Computed values

hexagonal Ta4C3N [#194] / r2SCAN meta-GGA / enthalpy of formation -0.79 eV atom⁻¹
Hg2OI [C2/m] / r2SCAN+D4 / enthalpy of formation -0.35 eV atom⁻¹
Ba2PaMoO6 [Fm-3m] / r2SCAN+U / enthalpy of formation -3.26 eV atom⁻¹
orthorhombic KFeF4 (potassium tetrafluoroferrate(III)) [#63] / HSE06 hybrid DFT / enthalpy of formation -2.83 eV atom⁻¹
orthorhombic La2AlGe2 [#63] / DFT-LDA / enthalpy of formation -0.76 eV atom⁻¹
rhombohedral MgCdTe2 [#160] / r2SCAN meta-GGA / enthalpy of formation -0.81 eV atom⁻¹
monoclinic CsGeBrCl2 [#8] / r2SCAN+rVV10 / enthalpy of formation -1.47 eV atom⁻¹
rhombohedral Tl2IBr [#166] / r2SCAN+rVV10 / enthalpy of formation -0.81 eV atom⁻¹
hexagonal Li2AuP [#194] / HSEsol / enthalpy of formation -0.64 eV atom⁻¹
hexagonal MgMoO4 (magnesium molybdate) [#181] / DFT (PBE) / enthalpy of formation -2.31 eV atom⁻¹ [experimental value: MgMoO4 (C2/m): formation enthalpy -329.9 kcal/mol, or -2.384 eV/atom (298 K)]
hexagonal RhIn [#191] / r2SCAN meta-GGA / enthalpy of formation -0.38 eV atom⁻¹
tetragonal CsCaSb [#129] / r2SCANh / enthalpy of formation -1.05 eV atom⁻¹
trigonal Cs3AuSn2O3 [#164] / vdW-DF3-opt2 / enthalpy of formation -1.30 eV atom⁻¹
cubic Ti3In [#221] / DFT (PBE) / enthalpy of formation -0.12 eV atom⁻¹
YCo3OsB4 [Pc], no spin / r2SCAN meta-GGA / enthalpy of formation -0.44 eV atom⁻¹
monoclinic CuScPN3 [#9] / HSE06 hybrid DFT / enthalpy of formation -0.81 eV atom⁻¹